Calculations on substitutional Pb on the Na site in hexagonal NaBeAs [P6_3/mmc] (substituted fraction x = 1/8) with r²SCAN (remark: doubtful) yield a total magnetic moment per cell of 0.375 μB and a highest spin magnetic moment among all atomic sites of 0.048 μB.

With HLE16, we obtain for a neutral Ta monovacancy in cubic LiBa4Ta3O12 [Im-3m] (40 atoms/cell) a total magnetic moment per cell of 4.998 μB and a highest spin magnetic moment among all atomic sites of 1.006 μB.

With r²SCAN, we obtain for substitutional Ti on the Mn site in cubic MnAl [Pm-3m] (substituted fraction x = 1/16) (remark: doubtful) a total magnetic moment per cell of 50.09 μB.

Calculations on a neutral H monovacancy (site 1 of 2) in monoclinic H3CuZnO3Cl [P2_1/m] (36 atoms/cell) with PBEsol yield a total magnetic moment per cell of 3 μB and a highest spin magnetic moment among all atomic sites of 0.607 μB.

With r²SCAN, we obtain for substitutional vanadium on the Sr site in scheelite-type SrMoO4 (substituted fraction x = 1/8) a total magnetic moment per cell of 3 μB.

With rev-vdW-DF2, we obtain for substitutional Ag on the Zr site in monoclinic ZrS3 [P2_1/m] (doped with 25% silver) (remark: doubtful) a total magnetic moment per cell of 0.447 μB and a highest spin magnetic moment among all atomic sites of 0.075 μB.

Calculations on substitutional Si on the Ge site in D03 Fe3Ge (substituted fraction x = 1/8) with PBEsol (remark: doubtful) yield a total magnetic moment per cell of 40.74 μB.

With HLE17, we obtain for substitutional Si on the Al site in L21 Co2FeAl (substituted fraction x = 1/8) a total magnetic moment per cell of 40.99 μB and a highest spin magnetic moment among all atomic sites of 2.915 μB.

With r²SCAN, we obtain for a neutral interstitial F atom in tetragonal NaGaGeO4 [I-4] (35 atoms/cell) a total magnetic moment per cell of 1 μB and a highest spin magnetic moment among all atomic sites of 0.629 μB.

Calculations on a neutral interstitial Cu atom in tetragonal HfZrO4 [I4_1md] (24 atoms/cell) with r²SCAN yield a total magnetic moment per cell of 1 μB and a highest spin magnetic moment among all atomic sites of 0.130 μB.

Calculations on substitutional Ta on the Ge site in spinel Ni2GeO4 (substituted fraction x = 1/4) with rMS-RPBEl yield a total magnetic moment per cell of 15.04 μB and a highest spin magnetic moment among all atomic sites of 1.600 μB.

Calculations on substitutional K on the Ba site in hexagonal BaMnCO3F2 [P6_3/m] (substituted fraction x = 1/6) with r²SCAN yield a total magnetic moment per cell of 29 μB and a highest spin magnetic moment among all atomic sites of 4.124 μB.

With r²SCAN, we obtain for a neutral O vacancy (site 2 of 4) in KSrNb2O6F [Immm] (44-atom cell) (remark: doubtful: the moment doesn't fit the electron count, so bands are partly filled on this k-mesh) a total magnetic moment per cell of 1.778 μB and a highest spin magnetic moment among all atomic sites of 0.169 μB.

Calculations on substitutional Ag on the Al site (site 4 of 4) in kyanite (Al2SiO5) (substituted fraction x = 1/8) with r²SCAN yield a total magnetic moment per cell of 2 μB and a highest spin magnetic moment among all atomic sites of 0.853 μB.

With PBEsol, we obtain for substitutional Br on the O site (4-fold site) in monoclinic BaSiP2O8 [C2/m] (substituted fraction x = 1/24) a total magnetic moment per cell of 1 μB and a highest spin magnetic moment among all atomic sites of 0.222 μB.

With PBEsol, we obtain for substitutional Co on the Mg site (6-fold site) in orthorhombic Mg2SiO4 [Cmc2_1] (doped with 5% cobalt) a total magnetic moment per cell of 3 μB and a highest spin magnetic moment among all atomic sites of 2.446 μB.

Calculations on a neutral interstitial Li atom in trigonal Ba3Ti2MnO9 [P-3m1] (45 atoms/cell) with r²SCAN yield a total magnetic moment per cell of 10 μB and a highest spin magnetic moment among all atomic sites of 3.350 μB.

Calculations on Ba substituting for La in La3Fe5O12 [Ia-3d] (1 in 12) with TM (remark: doubtful) yield a total magnetic moment per cell of 59 μB and a highest spin magnetic moment among all atomic sites of 3.760 μB.

Calculations on substitutional Cu on the Si site in reidite (ZrSiO4) [I4_1/a] (substituted fraction x = 1/4) with OFR2 yield a total magnetic moment per cell of 1 μB and a highest spin magnetic moment among all atomic sites of 0.334 μB.

Calculations on substitutional Hg on the Al site in trigonal MnIr3Al2 [P-3m1] (substituted fraction x = 1/12) with r2SCAN+rVV10 (remark: doubtful) yield a total magnetic moment per cell of 25.07 μB.

Calculations on substitutional S on the O site (4-fold site) in pyrochlore Mn2Sb2O7 (substituted fraction x = 1/28) with r2SCAN+rVV10 (remark: not the ground state) yield a total magnetic moment per cell of 40 μB and a highest spin magnetic moment among all atomic sites of 4.434 μB.

With r²SCAN, we obtain for substitutional Hf on the Cu site in chalcopyrite CuGaTe2 [I-42d] (substituted fraction x = 1/8) (remark: doubtful: the moment doesn't fit the electron count, so bands are partly filled on this k-mesh) a total magnetic moment per cell of 1.672 μB and a highest spin magnetic moment among all atomic sites of 0.652 μB.

With WC, we obtain for a neutral Li monovacancy (site 3 of 5) in monoclinic Li8TeSe3O16 [P2] (28 atoms/cell) a total magnetic moment per cell of 1 μB.

With PBEsol, we obtain for a neutral Cl monovacancy (2-fold site) in tetragonal K2NaMnCl6 [I4/m] (30 atoms/cell) a total magnetic moment per cell of 13 μB and a highest spin magnetic moment among all atomic sites of 3.984 μB.